DFT results

Q: What does hybrid DFT (HSE06) give for polar Pca2₁ HfO2 with cation-site fractions of 12.5% Y and 6.25% Mo (0 GPa, Hf26Y4Mo2O64 quasirandom supercell, single configuration, single domain, 1-axis on the long axis, 3-axis on the polarization vector as defined from cubic fluorite) (remark: not checked against measurements)?
A: The elastic constant C44 is 85 GPa, the elastic constant C55 is 63 GPa and the elastic constant C66 is 107 GPa.

Q: What does DFT (PBEsol) give for Al-doped ferroelectric orthorhombic ZrO2 (Pca2_1) with 12.5% of the cations substituted, the dopants clustered on neighboring sites and charge-compensating vacancies on 3.12% of the O sites (unstressed Zr28Al4O62 supercell, single-domain, long axis labelled 1, positive 3 along the polarization relative to the fluorite parent phase) (remark: not checked against measurements)?
A: The elastic constant C44 is 68 GPa, the elastic constant C55 is 45 GPa and the elastic constant C66 is 90 GPa.

Q: What does hybrid DFT (HSE06) give for Pca2₁ Hf0.75Zr0.25O2 with 12.5% Ga on cation sites, compensated by vacancies on 3.12% of O sites (0 GPa, Hf21Zr7Ga4O62 quasirandom supercell, single configuration, single domain, 1-axis on the long axis, 3-axis on the polarization vector as defined from cubic fluorite) (remark: not checked against measurements; the polar phase is strongly distorted)?
A: The elastic constant C44 is 73 GPa, the elastic constant C55 is 49 GPa and the elastic constant C66 is 82 GPa.

Task: estimate the r²SCAN+rVV10 result for Pca2_1 HfO2:(Al,Gd) with 6.25% Al and 6.25% Gd on the cation sublattice and 3.12% charge-compensating V_O on the O sublattice (0 GPa, Hf28Al2Gd2O62 quasirandom supercell, single configuration, single domain, 1-axis on the long axis, 3-axis on the polarization vector as defined from cubic fluorite) (remark: not checked against measurements; the polar phase is strongly distorted).
Answer: elastic constant C44 57 GPa, elastic constant C55 16 GPa and elastic constant C66 70 GPa

Task: estimate the hybrid DFT (HSE06) result for Pca2_1 HfO2:(Y,Ce) with 6.25% Y and 3.12% Ce on the cation sublattice and 1.56% charge-compensating V_O on the O sublattice (0 GPa, Hf29Y2CeO63 quasirandom supercell, single configuration, single domain, 1-axis on the long axis, 3-axis on the polarization vector as defined from cubic fluorite) (remark: not checked against measurements).
Answer: elastic constant C44 89 GPa, elastic constant C55 78 GPa and elastic constant C66 115 GPa

Task: estimate the r²SCAN+rVV10 result for polar Pca2₁ HfO2 with cation-site fractions of 6.25% La and 6.25% P (0 GPa, Hf28La2P2O64 quasirandom supercell, single configuration, single domain, 1-axis on the long axis, 3-axis on the polarization vector as defined from cubic fluorite) (remark: not checked against measurements; the polar phase is strongly distorted).
Answer: elastic constant C44 63 GPa, elastic constant C55 45 GPa and elastic constant C66 79 GPa

Task: estimate the DFT (LDA) result for polar Pca2₁ HfO2 with cation-site fractions of 6.25% Sr and 12.5% Ta (0 GPa, Hf26Ta4Sr2O64 quasirandom supercell, single configuration, single domain, 1-axis on the long axis, 3-axis on the polarization vector as defined from cubic fluorite) (remark: not checked against measurements).
Answer: elastic constant C44 86 GPa, elastic constant C55 86 GPa and elastic constant C66 123 GPa

Task: estimate the DFT (PBEsol) result for polar orthorhombic (Pca21) Hf0.5Zr0.5O2 with N on 3.12% of the anion sites and F on 3.12% of the anion sites (stress-free, one quasi-random Hf16Zr16O60N2F2 cell, single domain, axis 1 the long one and 3 along the polarization as counted from fluorite) (remark: not checked against measurements).
Answer: elastic constant C44 84 GPa, elastic constant C55 86 GPa and elastic constant C66 122 GPa

Q: What does DFT (r2SCAN) give for polar orthorhombic (Pca21) Hf0.75Zr0.25O2 with Ca on 6.25% of the cation sites and compensating vacancies on 3.12% of the O sites (stress-free, one quasi-random Hf23Zr7Ca2O62 cell, single domain, axis 1 the long one and 3 along the polarization as counted from fluorite) (remark: not checked against measurements)?
A: The elastic constant C44 is 86 GPa, the elastic constant C55 is 76 GPa and the elastic constant C66 is 108 GPa.

Q: What does DFT (LDA) give for ZrO2:Sn (Pca2₁, Sn on 6.25% of cation sites) ((001) layer strained biaxially by +2%, random alloy modelled by a single Zr30Sn2O64 SQS, no domain walls, long axis as 1 and polarization direction as 3, fluorite taken as the nonpolar reference) (remark: not checked against measurements)?
A: The elastic constant C44 is 81 GPa, the elastic constant C55 is 70 GPa and the elastic constant C66 is 104 GPa.

Q: What does DFT (r2SCAN) give for polar Pca2₁ HfO2 with cation-site fractions of 3.12% Mg and 3.12% W (0 GPa, Hf30MgWO64 quasirandom supercell, single configuration, single domain, 1-axis on the long axis, 3-axis on the polarization vector as defined from cubic fluorite) (remark: not checked against measurements)?
A: The elastic constant C44 is 92 GPa, the elastic constant C55 is 86 GPa and the elastic constant C66 is 128 GPa.

Q: What does DFT (PBEsol) give for HfO2 (polar orthorhombic, No. 29) doped with Y on 6.25% of cation sites and H on 3.12% of anion sites (0 GPa, Hf30Y2O62H2 quasirandom supercell, single configuration, single domain, 1-axis on the long axis, 3-axis on the polarization vector as defined from cubic fluorite) (remark: not checked against measurements)?
A: The elastic constant C44 is 87 GPa, the elastic constant C55 is 85 GPa and the elastic constant C66 is 123 GPa.

Task: estimate the hybrid DFT (HSE06) result for Pca2₁ Hf0.25Zr0.75O2 with 6.25% Gd on cation sites, compensated by vacancies on 1.56% of O sites (0 GPa, Zr23Hf7Gd2O63 quasirandom supercell, single configuration, single domain, 1-axis on the long axis, 3-axis on the polarization vector as defined from cubic fluorite) (remark: not checked against measurements).
Answer: elastic constant C44 85 GPa, elastic constant C55 72 GPa and elastic constant C66 109 GPa

Task: estimate the DFT (LDA) result for polar Pca2₁ HfO2 with cation-site fractions of 12.5% Al and 6.25% W (0 GPa, Hf26Al4W2O64 quasirandom supercell, single configuration, single domain, 1-axis on the long axis, 3-axis on the polarization vector as defined from cubic fluorite) (remark: not checked against measurements).
Answer: elastic constant C44 80 GPa, elastic constant C55 71 GPa and elastic constant C66 117 GPa

Task: estimate the DFT (LDA) result for Hf0.25Zr0.75O2:Si (Pca2₁, Si on 6.25% of cation sites) (0 GPa, Zr23Hf7Si2O64 quasirandom supercell, single configuration, single domain, 1-axis on the long axis, 3-axis on the polarization vector as defined from cubic fluorite) (remark: not checked against measurements; a more distorted form of the stress-free polar phase is lower).
Answer: elastic constant C44 75 GPa, elastic constant C55 55 GPa and elastic constant C66 100 GPa

Q: What does DFT (LDA) give for polar Pca2₁ HfO2 with cation-site fractions of 6.25% Sr and 6.25% W (0 GPa, Hf28Sr2W2O64 quasirandom supercell, single configuration, single domain, 1-axis on the long axis, 3-axis on the polarization vector as defined from cubic fluorite) (remark: not checked against measurements)?
A: The elastic constant C44 is 88 GPa, the elastic constant C55 is 89 GPa and the elastic constant C66 is 127 GPa.